[PBEsol+DMFT] RhAsSe (space group P213): calculated energy band gap = 1.1 eV
[HLE16] monoclinic SrZn4S5 (space group C2/m, no. 12) (remark: doubtful): hole effective mass mh* harmonically averaged over directions = 0.740 m₀
[hybrid DFT (HSE06)] La3SnO (space group Pm-3m), +0.8% biaxial strain in the (001) plane: volume = 26 Å^3/atom
[DFT (r2SCAN)] tetragonal Ca2Mg3InZn6 (space group I4mm, no. 107): formation energy per atom = -0.1 eV atom⁻¹
[DFT (r2SCAN)] hexagonal SrAl (space group P6_3/mmc, no. 194) (remark: doubtful): intrinsic resistivity at 300 K = 33 uOhm cm
[MACE-MPA-0 (machine-learned potential)] tetragonal MnCoAl4 (space group P4/mmm, no. 123): Γ-point frequency of the computational cell's topmost phonon branch = 419.6 cm^-1
[DFT (r2SCAN)] orthorhombic Sc3Hf2AlRh6 (space group Immm, no. 71): maximum first-shell Al–neighbour separation r_max = 2.773 Å
[optPBE-vdW] trigonal Pt3SSe5 (space group P3m1, no. 156): density of states within about 0.2 eV of the Fermi energy = 0.119 states/eV per atom
[HSEsol] tetragonal Ba4PBiO (space group I4mm, no. 107): calculated energy band gap = 1.0 eV
[optB88-vdW] ScInAl2N4 (space group Cm): hole effective mass mh* harmonically averaged over directions = 0.692 m₀
[DFT-PBEsol] monoclinic Sr2CrNbO6 (space group C2/m, no. 12), +1% axial strain in the [010] direction (remark: not the ground state): magnetic moment = 0.3 Bohr magnetons per atom
[hybrid DFT (HSE06)] orthorhombic BaLaCuS2Te (space group Cmcm, no. 63): volume = 30 Å^3/atom
[DFT-PBEsol] RbTaSe2 (space group P-6m2): bulk modulus = 66 GPa
[DFT (LDA)] hexagonal Rb5NaH6 (space group P-62m, no. 189): formation energy per atom = -0.2 eV atom⁻¹
[optPBE-vdW] tetragonal VReAs (space group P4/nmm, no. 129): density of states within about 0.4 eV of the Fermi energy = 0.683 states/eV per atom
[MEAM (force field)] Fe3Al (space group Fm-3m), +3.6% biaxial strain in the (111) plane, other dimensions held: wavenumber of the lowest-lying optical phonon at the Brillouin zone centre (negative if imaginary) = 199.9 cm^-1
[OFR2] Ag2Au (space group I4/mmm), on the lattice of Pd2Au: density of states within about 0.2 eV of the Fermi energy = 0.266 states/eV per atom, average Fermi velocity = 12.01 10⁵ m/s
[HSE12] trigonal Cd2HgSeTe2 (space group P3m1, no. 156): calculated energy band gap = 1.0 eV
[DFT-PBEsol] tetragonal EuAg3Ga (space group I4mm, no. 107): bulk modulus = 72 GPa
[DFT-PBEsol] tetragonal AgTlGeSe4 (space group I-4, no. 82): bulk modulus = 33 GPa
[DFT-PBEsol] tetragonal In5Ga2N7 (space group I-4m2, no. 119): GH = 62.69 GPa, aggregate Young's modulus Y (VRH) = 164.7 GPa, elastic constant C11 = 251.9 GPa, elastic constant C12 = 64.32 GPa, elastic constant C13 = 124.1 GPa, elastic constant C33 = 198.2 GPa
[AM05] tetragonal CaIrSn (space group P4/nmm, no. 129): volume = 23 Å^3/atom
[DFT-PBEsol] orthorhombic La2Pt3Si (space group Pmm2, no. 25): formation energy per atom = -1.1 eV atom⁻¹
[DFT-PBEsol] hexagonal IrPd (space group P-6m2, no. 187): ρ0λ averaged over transport directions = 5.193 10⁻¹⁶ Ω m², bulk resistivity × MFP, basal plane = 6.033 10⁻¹⁶ Ω m², bulk resistivity × MFP, c direction = 4.061 10⁻¹⁶ Ω m², polycrystalline Poisson's ratio ν (Hill average) = 0.364, longitudinal sound velocity vl (polycrystalline) = 4.855 km s⁻¹, isotropic aggregate VS = 2.248 km s⁻¹